Computed values

1. Pd(100)|MgO|NiO|MgO at −0.6% strain: PBE+U work function 3.49 eV, ordering energy 108 meV, film's stress -26.0 N/m, work of separation 0.688 J/m²